Calculated properties

InGa4N3Sb2 in Cm, #8 | SevenNet-0 (machine-learned potential) | mean atomic volume 21.3 Å^3/atom
ZrW5N6 in P-31m, #162 | PBE | lattice parameter a 4.999 angstrom | lattice parameter c 5.822 angstrom | ρ 14.42 g cm⁻³ | average nearest-neighbor distance 2.196 angstrom | minimum distance from W to its nearest neighbors 2.179 angstrom | longest W bond length in the first coordination shell 2.224 angstrom